a-In–Ga–Zn–O with cation ratio In:Ga:Zn = 5:1:3, Zn atom (bonded to 4 O; to 5 O without the defect; 3.89 Å from the defect) at an O vacancy holding two H (charge +2; as one H on metal and a hydroxyl; the missing O was bonded to 2 In and 1 Zn; nearest metals In at 2.0 Å, In at 2.1 Å, Zn at 2.3 Å, In at 3.2 Å and Zn at 3.3 Å) / HSE06 on r²SCAN geometries (remark: such values missed their lab check; a learned potential made the glass; the sign means little, as η is near 1) / quadrupole coupling C_Q of ⁶⁷Zn 20.3 MHz
amorphous In-Ga-Zn oxide (In:Ga:Zn = 1:1:2), Zn atom (bonded to 4 O; 3.95 Å from the defect) at interstitial H (charge +1; as a hydroxyl; nearest metals Zn at 2.3 Å, In at 2.6 Å, In at 2.8 Å, Ga at 2.8 Å and Zn at 3.3 Å) / HSE06 on r²SCAN geometries (remark: such values missed their lab check; a learned potential made the glass) / quadrupole coupling C_Q of ⁶⁷Zn 21.2 MHz
a-InZnO (In:Zn = 1:3), Zn atom (with a share of the trapped electrons; neighbours O at 1.93 and 2.04 Å; nearest metal Zn at 2.48 Å; 2.03 Å from the defect) at an O vacancy holding one H (charge -1; as H on metal; the missing O was bonded to 1 In and 3 Zn; nearest metals Zn at 1.9 Å, Zn at 2.0 Å, Zn at 2.1 Å, In at 2.1 Å and Zn at 3.0 Å) / LAK on r²SCAN geometries (remark: such values missed their lab check; a learned potential made the glass; it may ionize in a larger cell; metals trap two of the electrons, and in HSE06 such forms are almost never as stable as charge +1) / quadrupole coupling C_Q of ⁶⁷Zn 41.9 MHz / field-gradient asymmetry η 0.69
a-In–Ga–Zn–O with cation ratio In:Ga:Zn = 4:2:3, Zn atom (bonded to 5 O; 3.49 Å from the defect) at interstitial H (charge -1; as H on metal; nearest metals In at 1.9 Å, In at 1.9 Å, Zn at 3.5 Å, Zn at 3.5 Å and In at 3.6 Å) / HSE06 on r²SCAN geometries (remark: such values missed their lab check; a learned potential made the glass; usually not the lowest form at this charge; includes a lasting rearrangement of the glass) / quadrupole coupling C_Q of ⁶⁷Zn 16.5 MHz
a-InGaZnO4 at a low density of 5.24 g/cm³, Zn atom (bonded to 4 O at 1.91 to 2.09 Å), defect-free, quenched sample 8 / HSE06 on r²SCAN geometries (remark: such values missed their lab check; a learned potential made the glass) / quadrupole coupling C_Q of ⁶⁷Zn 25.3 MHz
a-In–Ga–Zn–O with cation ratio In:Ga:Zn = 2:1:2, Zn atom (bonded to 4 O at 1.92 to 2.04 Å), defect-free, quenched sample 2 / r²SCAN with semicore states (remark: such values missed their lab check; a learned potential made the glass; the sign means little, as η is near 1) / quadrupole coupling C_Q of ⁶⁷Zn -18.4 MHz
a-InZnO (In:Zn = 1:5), Zn atom (bonded to 4 O; 2.90 Å from the defect) at interstitial H (charge +1; as a hydroxyl; nearest metals Zn at 2.5 Å, Zn at 2.5 Å, Zn at 2.5 Å, Zn at 2.6 Å and Zn at 2.7 Å) / DFT-r2SCAN (remark: such values missed their lab check; a learned potential made the glass; the sign means little, as η is near 1) / quadrupole coupling C_Q of ⁶⁷Zn -17.7 MHz / field-gradient asymmetry η 0.98
a-In–Ga–Zn–O with cation ratio In:Ga:Zn = 1:3:6, Zn atom (bonded to 4 O; 3.56 Å from the defect) at an O vacancy (charge +2; the missing O was bonded to 1 Ga and 2 Zn; nearest metals Zn at 1.9 Å, Ga at 2.4 Å, Zn at 2.5 Å, Ga at 2.8 Å and Zn at 3.6 Å) / HSE06 on r²SCAN geometries (remark: such values missed their lab check; a learned potential made the glass) / quadrupole coupling C_Q of ⁶⁷Zn 28.2 MHz
a-In–Ga–Zn–O with cation ratio In:Ga:Zn = 5:1:6, Zn atom (bonded to 5 O at 1.97 to 2.10 Å), defect-free, quenched sample 4 / LAK on r²SCAN geometries (remark: such values missed their lab check; a learned potential made the glass; the sign means little, as η is near 1) / quadrupole coupling C_Q of ⁶⁷Zn 21.9 MHz
amorphous In-Ga-Zn oxide (In:Ga:Zn = 1:3:2), Zn atom (bonded to 5 O; to 4 O without the defect; 3.98 Å from the defect) at an O vacancy (charge +2; the missing O was bonded to 2 In and 1 Zn; nearest metals In at 2.2 Å, In at 2.5 Å, Zn at 2.7 Å, Ga at 3.4 Å and Ga at 3.5 Å) / DFT-r2SCAN (remark: such values missed their lab check; a learned potential made the glass; includes a lasting rearrangement of the glass) / quadrupole coupling C_Q of ⁶⁷Zn -18.9 MHz / field-gradient asymmetry η 0.75
amorphous In-Ga-Zn oxide (In:Ga:Zn = 3:1:2), Zn atom (bonded to 4 O; 3.22 Å from the defect) at an O vacancy holding two H (charge +2; as one H on metal and a hydroxyl; the missing O was bonded to 2 In and 1 Ga; nearest metals Ga at 1.8 Å, In at 2.2 Å, In at 2.4 Å, Ga at 3.4 Å and Zn at 3.5 Å) / HSE06 on r²SCAN geometries (remark: such values missed their lab check; a learned potential made the glass) / quadrupole coupling C_Q of ⁶⁷Zn 23.7 MHz
a-In–Ga–Zn–O with cation ratio In:Ga:Zn = 1:1:4, Zn atom (bonded to 4 O; to 5 O without the defect; 2.40 Å from the defect) at interstitial H (charge +1; as a hydroxyl; nearest metals Zn at 2.4 Å, Zn at 2.4 Å, Zn at 2.5 Å, Zn at 2.7 Å and Zn at 2.8 Å) / DFT-r2SCAN (remark: such values missed their lab check; a learned potential made the glass) / quadrupole coupling C_Q of ⁶⁷Zn -14.7 MHz / field-gradient asymmetry η 0.79
a-GaZnO (Ga:Zn = 1:2), Zn atom (bonded to 4 O; 3.22 Å from the defect) at interstitial H (charge -1; as a hydroxyl; nearest metals Zn at 2.5 Å, Zn at 2.7 Å, Zn at 2.8 Å, Ga at 2.9 Å and Ga at 3.0 Å) / DFT-r2SCAN (remark: such values missed their lab check; a learned potential made the glass; it may ionize in a larger cell; metals trap two of the electrons, and in HSE06 such forms are almost never as stable as charge +1) / quadrupole coupling C_Q of ⁶⁷Zn 17.7 MHz / field-gradient asymmetry η 0.58
amorphous In-Zn oxide (In:Zn = 2:1), Zn atom (bonded to 4 O; 3.42 Å from the defect) at an O vacancy (charge 0; the missing O was bonded to 3 In; nearest metals In at 1.4 Å, In at 2.1 Å, In at 2.4 Å, In at 3.3 Å and In at 3.3 Å) / LAK on r²SCAN geometries (remark: such values missed their lab check; a learned potential made the glass) / quadrupole coupling C_Q of ⁶⁷Zn 26.0 MHz
amorphous In-Ga-Zn oxide (In:Ga:Zn = 3:2:1), Zn atom (bonded to 5 O at 1.97 to 2.47 Å), defect-free, quenched sample 2 / LAK on r²SCAN geometries (remark: such values missed their lab check; a learned potential made the glass) / quadrupole coupling C_Q of ⁶⁷Zn 14.3 MHz
a-In–Ga–Zn–O with cation ratio In:Ga:Zn = 2:1:3, Zn atom (bonded to 4 O; to 5 O without the defect; 3.13 Å from the defect) at interstitial H (charge -1; as H on metal; nearest metals Ga at 1.6 Å, Ga at 2.0 Å, Zn at 2.6 Å, Zn at 3.1 Å and In at 3.3 Å) / LAK on r²SCAN geometries (remark: such values missed their lab check; a learned potential made the glass; usually not the lowest form at this charge) / quadrupole coupling C_Q of ⁶⁷Zn 48.6 MHz
amorphous Ga-Zn oxide (Ga:Zn = 1:5), Zn atom (bonded to 4 O; 3.27 Å from the defect) at interstitial H (charge -1; as H on metal; nearest metals Zn at 1.7 Å, Zn at 1.8 Å, Zn at 2.6 Å, Zn at 3.3 Å and Zn at 3.3 Å) / LAK on r²SCAN geometries (remark: such values missed their lab check; a learned potential made the glass; usually not the lowest form at this charge; the sign means little, as η is near 1) / quadrupole coupling C_Q of ⁶⁷Zn -25.9 MHz
a-In–Ga–Zn–O with cation ratio In:Ga:Zn = 1:2:1, Zn atom (bonded to 5 O at 1.95 to 2.33 Å), defect-free, quenched sample 1 / HSE06 on r²SCAN geometries (remark: such values missed their lab check; a learned potential made the glass) / quadrupole coupling C_Q of ⁶⁷Zn 15.3 MHz